When the reaction Ge-S + H2S → Ge-SH + H-S of one molecule with one Ge-S bond in non-crystalline GeS₂ (encounter complex before reaction at one typical 2.21 Å bond, first shell of attacked Ge: 4 S, of departing S: 2 Ge, angle at S 98°) is calculated with r²SCAN+rVV10 (remark: a learned potential made the glass), the distance from the attacked Ge to the leaving S is 2.19 Å, the distance from the attacked Ge to the molecule's S is 4.41 Å, the distance from the molecule's S to the transferred H is 1.34 Å and the distance from the leaving S to the transferred H is 2.72 Å.